At the HSE06 level, the (111) surface of Ba2OsH6 (Fm-3m) (4.6 Å film) shows a calculated band gap of 2.31 eV. At the optB86b-vdW level, the (110) surface of InAlAsSb (Pmn21) (7.5 Å film) shows a calculated band gap of 1.15 eV. At the LDA (VWN) level, a (1 0 1)-oriented surface of tetragonal RuPt5 (P4/mmm, #123) (slab thickness = 8.0 Å) shows a calculated band gap of 0.00 eV. According to HSE06, Ta5MoPt10 (Immm) has a calculated band gap of 0.00 eV. According to r2SCAN-L, tetragonal CaNi2SiAs (I4mm, #107) has a calculated band gap of 0.00 eV. At the HSE06 level, a (1 0 1)-oriented surface of tetragonal BaScAs (P4/nmm, #129) (slab thickness = 11.9 Å) shows a calculated band gap of 0.00 eV. According to HSE06, tetragonal Zr3In2Al (P4/mmm, #123) has a calculated band gap of 0.00 eV. According to HSE06, a (0 1 0)-oriented surface of monoclinic MgCd4Se2Te3 (Cm, #8) (slab thickness = 8.9 Å) has a calculated band gap of 2.39 eV.